## antipolar Pbca phase of Hf0.5Zr0.5O2 with Ba and Nb substituted on 6.25% and 12.5% of the cation sites, respectively, σ = 0, single SQS configuration, Hf13Zr13Nb4Ba2O64
r2SCAN+rVV10 results
remark: not checked against measurements
shortest edge of the pseudocubic cell: 5.042 Å
middle edge of the pseudocubic cell: 5.100 Å
longest edge of the pseudocubic cell: 5.274 Å

## non-polar Pbcn phase of HfO2 with 6.25% of the cations replaced by Ba and 6.25% by W, σ = 0, single SQS configuration, Hf28Ba2W2O64
LDA results
remark: not checked against measurements
shortest edge of the pseudocubic cell: 4.964 Å
middle edge of the pseudocubic cell: 5.101 Å
longest edge of the pseudocubic cell: 5.523 Å

## La-doped antipolar orthorhombic Pbca HfO2 with 6.25% La on the cation sites and 1.56% charge-compensating O vacancies on the O sites, epitaxially strained to the (111) plane of the polar phase at +3% biaxial strain, in its own lowest-energy orientation, single Hf30La2O63 SQS
r2SCAN results
remark: not checked against measurements
shortest edge of the pseudocubic cell: 5.131 Å
middle edge of the pseudocubic cell: 5.146 Å
longest edge of the pseudocubic cell: 5.318 Å

## Ga-doped antipolar orthorhombic Pbca Hf0.5Zr0.5O2 with 12.5% Ga on the cation sites and 3.12% charge-compensating O vacancies on the O sites, epitaxially strained to the (001) plane of the polar phase at -2% biaxial strain, in its own lowest-energy orientation, single Hf14Zr14Ga4O62 SQS
r2SCAN results
remark: not checked against measurements
shortest edge of the pseudocubic cell: 4.926 Å
middle edge of the pseudocubic cell: 5.166 Å
longest edge of the pseudocubic cell: 5.207 Å

## Hf0.5Zr0.5O2 with the monoclinic P21/c structure and dual cation substitution by Sc (6.25%) and P (6.25%), σ = 0, single SQS configuration, Hf14Zr14Sc2P2O64
r2SCAN+rVV10 results
remark: not checked against measurements
shortest edge of the pseudocubic cell: 5.129 Å
middle edge of the pseudocubic cell: 5.162 Å
longest edge of the pseudocubic cell: 5.339 Å

## antipolar Hf0.5Zr0.5O2 (orthorhombic, Pbca, No. 61) with site occupancies of 3.12% Sc (cation) and 1.56% H (anion), σ = 0, single SQS configuration, Zr16Hf15ScO63H
LDA results
remark: not checked against measurements
shortest edge of the pseudocubic cell: 4.966 Å
middle edge of the pseudocubic cell: 5.018 Å
longest edge of the pseudocubic cell: 5.189 Å

## non-polar orthorhombic (Pbcn) HfO2 with N on 3.12% of the anion sites and F on 3.12% of the anion sites, stress-free, Hf32O60N2F2 cell
r2SCAN+rVV10 results
remark: not checked against measurements
shortest edge of the pseudocubic cell: 4.925 Å
middle edge of the pseudocubic cell: 5.203 Å
longest edge of the pseudocubic cell: 5.688 Å

## Ba-doped antipolar orthorhombic Pbca Hf0.25Zr0.75O2 with 6.25% Ba on the cation sites and 3.12% charge-compensating O vacancies on the O sites, σ = 0, single SQS configuration, Zr23Hf7Ba2O62
r2SCAN results
remark: not checked against measurements
shortest edge of the pseudocubic cell: 5.038 Å
middle edge of the pseudocubic cell: 5.156 Å
longest edge of the pseudocubic cell: 5.307 Å

## antipolar Pbca phase of ZrO2 with La and Ta substituted on 6.25% and 6.25% of the cation sites, respectively, epitaxially strained to the (001) plane of the polar phase at +2% biaxial strain, in its own lowest-energy orientation, single Zr28La2Ta2O64 SQS
r2SCAN results
remark: not checked against measurements
shortest edge of the pseudocubic cell: 4.996 Å
middle edge of the pseudocubic cell: 5.210 Å
longest edge of the pseudocubic cell: 5.415 Å

## ZrO2 in the centrosymmetric, antipolar orthorhombic Pbca structure, epitaxially strained to the (011) plane of the polar phase at +2% biaxial strain, in its own lowest-energy orientation
PBEsol results
remark: not checked against measurements
shortest edge of the pseudocubic cell: 5.024 Å
middle edge of the pseudocubic cell: 5.090 Å
longest edge of the pseudocubic cell: 5.362 Å

## antipolar Pbca phase of HfO2 with Sr and Mo substituted on 6.25% and 6.25% of the cation sites, respectively, σ = 0, single SQS configuration, Hf28Sr2Mo2O64
r2SCAN+rVV10 results
remark: not checked against measurements
shortest edge of the pseudocubic cell: 5.022 Å
middle edge of the pseudocubic cell: 5.079 Å
longest edge of the pseudocubic cell: 5.230 Å

## polar orthorhombic (Pca21) HfO2 with Al on 12.5% of the cation sites and compensating vacancies on 3.12% of the O sites, clamped to the polar phase's (111) plane at 0% biaxial strain, in its own lowest orientation, one quasi-random Hf28Al4O62 cell
PBEsol results
remark: not checked against measurements
shortest edge of the pseudocubic cell: 4.968 Å
middle edge of the pseudocubic cell: 5.019 Å
longest edge of the pseudocubic cell: 5.242 Å

## ZrO2 (polar orthorhombic, No. 29) doped with Y and Nb on 6.25% and 6.25% of the cation sites respectively, epitaxially strained to the (001) plane of the polar phase at +2% biaxial strain, in its own lowest-energy orientation, single Zr28Y2Nb2O64 SQS
r2SCAN+rVV10 results
remark: not checked against measurements
shortest edge of the pseudocubic cell: 5.011 Å
middle edge of the pseudocubic cell: 5.170 Å
longest edge of the pseudocubic cell: 5.381 Å

## Lu-doped antipolar orthorhombic Pbca HfO2 with 6.25% Lu on the cation sites and 1.56% charge-compensating O vacancies on the O sites, epitaxially strained to the (001) plane of the polar phase at -2% biaxial strain, in its own lowest-energy orientation, single Hf30Lu2O63 SQS
LDA results
remark: not checked against measurements
shortest edge of the pseudocubic cell: 4.888 Å
middle edge of the pseudocubic cell: 5.085 Å
longest edge of the pseudocubic cell: 5.194 Å

## polar orthorhombic (Pca21) HfO2 with Gd on 6.25% of the cation sites and compensating vacancies on 1.56% of the O sites, clamped to the polar phase's (001) plane at -1% biaxial strain, in its own lowest orientation, one quasi-random Hf30Gd2O63 cell
r2SCAN+rVV10 results
remark: not checked against measurements
shortest edge of the pseudocubic cell: 4.986 Å
middle edge of the pseudocubic cell: 5.110 Å
longest edge of the pseudocubic cell: 5.198 Å

## antipolar orthorhombic (Pbca) ZrO2 with Nd on 6.25% of the cation sites and compensating vacancies on 1.56% of the O sites, clamped to the polar phase's (001) plane at 0% biaxial strain, in its own lowest orientation, one quasi-random Zr30Nd2O63 cell
r2SCAN+rVV10 results
remark: not checked against measurements
shortest edge of the pseudocubic cell: 5.083 Å
middle edge of the pseudocubic cell: 5.108 Å
longest edge of the pseudocubic cell: 5.295 Å